- Si-site Co at the (101) twin boundary in NiSi (MnP structure type), 1 solute atom per 1.01 nm²: RPBE (remark: not checked against measurements; the solute relaxes over 1 Å off that site) solute segregation energy to the energetically preferred site from a substitutional site in bulk NiSi (negative if bound) -0.30 eV
- gaseous Rh(EtCp)(C2H4)2, name: (ethylcyclopentadienyl)bis(ethylene)rhodium: G0W0@ωB97X-D3(BJ)//ωB97X-D3(BJ) (remark: not checked against measurements) ionization energy of occupied level 13, counted from the highest, degenerate levels grouped 13.5 eV, ionization energy of occupied level 14, counted from the highest, degenerate levels grouped 13.9 eV, ionization energy of occupied level 15, counted from the highest, degenerate levels grouped 14.3 eV, ionization energy of occupied level 16, counted from the highest, degenerate levels grouped 14.5 eV, ionization energy of occupied level 17, counted from the highest, degenerate levels grouped 14.8 eV, ionization energy of occupied level 18, counted from the highest, degenerate levels grouped 15.5 eV
- bcc Fe (space group Im-3m, No. 229), substitutional W: DFT (PBEsol) (remark: the same calculation in RPBE missed its lab check) relaxation volume ΔV_rel 6.0 Å³, dE_f/dε for biaxial strain in the (110) plane, tension positive -105 meV/%, strain derivative of the defect formation energy under uniaxial tension along [100] -26 meV/%
- cubic BAs, Nb substitutional on B: DFT (r2SCAN) Q_Bader(Nb), q = +2 1.32 e, Q_Bader(Nb), q = +1 1.24 e, Q_Bader(Nb), q = -1 1.07 e, Q_Bader(Nb), q = -2 1.00 e
- O-deficient t-ZrO2 (P42/nmc) with 3.12% of O sites vacant and uncompensated, epitaxially constrained to the polar phase's 0% biaxially strained (111) plane, in its own most stable orientation, Zr32O62 cell: DFT (LDA) (remark: the same calculation in r2SCAN+rVV10 missed its lab check) energy difference from the polar Pca2_1 film, E − E_film(Pca2_1) 6.0 meV per formula unit
- amorphous In-Ga oxide (In:Ga = 1:2), O atom (bonded to 3 Ga; to 1 In and 3 Ga without the defect; 2.37 Å from the defect) at an O vacancy holding two H (charge +2; as one H on metal and a hydroxyl; the missing O was bonded to 3 Ga; nearest metals Ga at 2.0 Å, Ga at 2.1 Å, Ga at 2.3 Å, Ga at 2.8 Å and Ga at 3.1 Å): HSE06 on r2SCAN geometries (remark: such values missed their lab check; a learned potential made the glass) electric quadrupole coupling constant C_Q of the O-17 nucleus 5.21 MHz
- OSG (SiCOH) with a Si-CH2-Si to Si-O-Si ratio of 1:3 (Si32C16O48H32 cell), reaction Si-C + H2S → Si-SH + H-C of one molecule with one Si-C bond, attack at the Si of one SiO2C2 unit, 1.85 Å bond picked for low saddle-point energy, leaving C attached to 2 H and 2 Si at 106°, 111° and 114° to this bond: r2SCAN+rVV10 (remark: barely checked against measurements; the glass is a bond-switching model; probably about 0.2 eV too low, to judge by coupled cluster on molecules) transition state energy ETS (referenced to the free gas and pristine glass) 1.77 eV, activation energy relative to the molecule's lowest-energy state next to the bond 2.36 eV
- Al (space group Fm-3m), Ru-Ru pair (Ru on Al's site), 108-site supercell, 4.83 Å apart, on lattice sites 4.88 Å apart, sharing 2 host neighbours: PBEsol on rescaled r2SCAN geometries (remark: the same calculation in r2SCAN missed its lab check on indium's pairs in Cu and Ag; the interaction reaches far, so further shells and periodic images may matter; may not be converged with the k-mesh) Eb (positive if bound) 0.082 eV
- a parallel bilayer of WS2 sliding from AbA BcB to AbA CaC stacking, under a vertical pressure of 0.5 GPa, sites lettered from the bottom, anions in capitals: rev-vdW-DF2 (remark: not checked against measurements) maximum lateral force per unit area during interlayer sliding 583 MPa
- O vacancy carrying 2 added H near the interface of an Al2O3 layer on Ga-terminated GaAs(001), 0.1 Å into the amorphous Al2O3 from interface 1, the upper cation-terminated (001) face of GaAs against Al2O3: HISS (remark: one site in one model; not checked against measurements) energy released on binding 2 free H atoms at constant charge -1 4.81 eV
- Rh(CH2CHCH2)(CO)2* → Rh(CH2CCH2)(CO)2* + H* on Si-terminated RhSi(011) (MnP type, b < a < c) with 7.6 Cl nm⁻² preadsorbed, in-plane cell area 1.58 nm²: rev-vdW-DF2 (remark: the layer rearranges into a higher form than its reference, and a lower one may exist; the barrier may be too low, as DFT didn't follow the whole path) dTS(C-H), breaking bond 1.44 Å, magnitude of the imaginary frequency at the transition state in the rigid-slab approximation 807 1/cm, Q_ads^TS (Bader, net) -0.74 e, zero-point energy contribution to the forward activation barrier -0.21 eV
- Si3H8(ads) → SiH3SiH2SiH2(ads) + H(ads) on Si-terminated CoSi2(111), iPr-dad-precovered at 0.7 nm⁻², 1.49 nm² cell, iPr-dad: 1,4-diisopropyl-1,4-diazabutadiene: harmonic transition-state theory on optB88-vdW//rev-vdW-DF2 (remark: the same calculation in rev-vdW-DF2 missed its lab check on clean surfaces' barriers) log10 of the forward rate coefficient in s⁻¹ at 200 °C 6.7, log10 of the forward rate coefficient in s⁻¹ at 300 °C 7.8, log10 of the forward rate coefficient in s⁻¹ at 400 °C 8.5, log10(reaction probability per collision from the gas) at 300 °C, site blocking by the layer ignored -1.9
- monoclinic ZrO2 (space group P21/c), Pt on Zr's site, net spin 1 μB at charge -1 and 0 μB at charge -2, in a metastable form at charge -1: r2SCAN + one-dimensional multiphonon theory with HSE06 coupling (remark: one charge is never the lowest (negative U); the carrier changes its orbital on the way; such values missed their lab check badly, and real capture can be far faster) direct multiphonon electron capture cross-section at 300 K, charge state -1 6.3e-24 cm²
- fluorinated TiO2(101) (anatase) bearing 5.2 terminal F/nm² and 5.2 bridging F/nm², etch step *TiF + *O + HF(g) + HF(g) → *TiF-F + *O-H + HF(g), where F is shared with Ti (HF splitting its H-F bond over TiF and O, with a second HF as the proton's relay), at a site with one Ti that starts bonded to O at 1.86, O at 1.93, O at 1.93, O at 1.96, O at 2.00 and F at 1.98 Å, 1.16 nm² cell: transition-state theory on rev-vdW-DF2//r2SCAN+rVV10 (remark: not checked against measurements; the products lie above the transition state) log10 of the rate constant in s⁻¹ for reaction from the adsorbed state at 25 °C -3.4, log10 of the rate constant in s⁻¹ for reaction from the adsorbed state at 250 °C 2.4, log10 of the rate constant in s⁻¹ for reaction from the adsorbed state at 600 °C 5.3
- uncovered (0001) face of ruthenium, band of the symmetric Pt-C stretch of CH3 bonded to Pt (one mode per cell) at the reacting site after the step Pt(MeCp)Me3 → C9H15Pt* + H* (Pt(MeCp)Me3 dissociates at a C-H bond of the ring's methyl), in-plane cell area of 1.0 nm²: rev-vdW-DF2 (remark: such values missed their lab check in r2SCAN+rVV10; the product may have lower forms) harmonic vibrational wavenumber ν̃ 555 1/cm
- α-Al2O3, pair made of a Hf substitutional on Al and the Al vacancy, charge -3, spin 1/2, about C1 symmetry, nucleus: Al with 6 O at 1.83 to 1.99 Å, 2.92 Å from the atom with the most spin: hybrid DFT (HSE06) (remark: the isotropic part lacks core polarization) isotropic ²⁷Al HFCC 18.4 MHz, b(²⁷Al) = (A∥ − A_iso)/2 0.55 MHz